DFT results

Crystal	Symmetry	Case	Method	Remark	Mean electron mass [m_e]	expt.
Mg₂O₃Zn	#164	(0001) biaxial strain, ε = +3%	DFT-PBEsol	-	0.29	-
GeO₆Si₂	#21	-	DFT-PBE	-	0.54	-
O₅Ta₂	#59	-	revPBE	-	0.41	-
Na₂NbO₆Sb	#123	-	DFT-PBE	-	0.24	-
beta-HNaO₄S	-	-	LAK	-	0.53	-
ScGa2AlN4	P-42m	-0.5% biaxial strain in the (001) plane	DFT-PBEsol	-	0.27	-
BaHf₂O₆Pb	#25	-	DFT-PBE	-	0.91	-
Br₂F₂Sn	#65	(010) biaxial strain, ε = -1.2%	rVV10	-	0.32	-
Ge₂HfO₆Ti	#123	-	DFT (r2SCAN)	-	0.28	-
Al₄BiSb₃	#115	-	DFT-PBE	-	0.05	-
O₂Ti	#29	at the lattice parameters of HfO₂	DFT-PBEsol	-	4.52	unstrained O2Ti (anatase, I41/amd): electron mass 1 m_e (single crystal)
KLaO₆Zr₂	#123	-	SCAN	-	0.58	-
Al₃As₅Ga₂	#119	P = 6 GPa	TPSS	doubtful	0.33	-
h-O₃W	#191	uniaxially strained by +1% along [11̄00]	RPBE	-	0.25	unstrained O3W (P21/c): electron mass 0.9 m_e (298 K, approximate value)
AlNbO₄	#115	P = 5 GPa	GLLB-SC	doubtful	1.03	-
HfS₂Se₆Sn₃	-	nanosheet	optB86b-vdW	doubtful: the gap is so narrow that the bands may be inverted	0.37	-